Within PBEsol, GaBSb2(11-20) (space group P3m1, trigonal) (4.0 Å slab) is found to have a surface formation energy of 0.47 J m⁻².
Within WC, the (110) surface of white tin (tin) (10.5 Å slab) (remark: doubtful: it includes the strain energy of another functional's geometry) is found to have a surface formation energy of 0.63 J m⁻². As measured, Sn (I41/amd) has a mean surface energy of 0.68 J/m² (solid at melting point).
TaTi(110) (space group Pm-3m, cubic) (9.3 Å slab) was studied in rev-vdW-DF2 (remark: doubtful: it includes the strain energy of another functional's geometry), where its surface formation energy equals 2.16 J m⁻².
The (100) surface of alpha-cristobalite SiO2 (space group P41212) (10.1 Å film) was studied in PBEsol, where its surface formation energy equals 2.03 J m⁻². In the lab, SiO2 (amorphous, fused silica) shows a mean surface energy of 0.3 J/m² (approximate, solid-vapour).
Within WC, fcc nickel(111) (4.1 Å slab) is found to have a surface formation energy of 2.23 J m⁻². Experiment gives Ni (Fm-3m) a mean surface energy of 1.82 J/m².
Within PBE, alpha′-CoFe(110) (4.0 Å slab) (remark: doubtful: it includes the strain energy of another functional's geometry) is found to have a surface formation energy of 2.61 J m⁻².
rock-salt scandium nitride(001) (18.0 Å slab) was studied in LDA (remark: doubtful: it includes the strain energy of another functional's geometry), where its surface formation energy equals 1.52 J m⁻².
Within MACE-MPA-0 (machine-learned potential), B20 ruthenium monosilicide(001) (11.8 Å slab) is found to have a surface formation energy of 2.04 J m⁻².
wurtzite aluminum nitride(10-10) (space group P6_3mc, hexagonal) (13.5 Å slab) was studied in PBEsol, where its surface formation energy equals 2.31 J m⁻².
Within PBE, InAl2As3(010) (space group Imm2, orthorhombic) (18.7 Å slab) is found to have a surface formation energy of 0.70 J m⁻².
Within MACE-MPA-0 (machine-learned potential), the (010) surface of orthorhombic TiNiSi (space group Pnma) (7.3 Å film) is found to have a surface formation energy of 2.40 J m⁻².
Within PBE, PtNiGe2(100) (space group Pmn2_1, orthorhombic) (5.4 Å slab) (remark: doubtful: it includes the strain energy of another functional's geometry) is found to have a surface formation energy of 1.24 J m⁻².
Within PBEsol, CaHgF4(010) (space group Cmmm, orthorhombic) (11.1 Å slab) is found to have a surface formation energy of 0.42 J m⁻².
The (100) surface of RuB2 (ruthenium diboride) (space group Pmmn, orthorhombic) (5.7 Å slab) was studied in r²SCAN, where its surface formation energy equals 2.67 J m⁻².
Within PBE, ordered Ta0.5Nb0.5C(100) (space group C2/m, monoclinic) (11.0 Å slab) (remark: doubtful: it includes the strain energy of another functional's geometry) is found to have a surface formation energy of 3.25 J m⁻².
Within SevenNet-0 (machine-learned potential), the (010) surface of Pd3P (space group Pnma) (3.7 Å film) is found to have a surface formation energy of 1.18 J m⁻².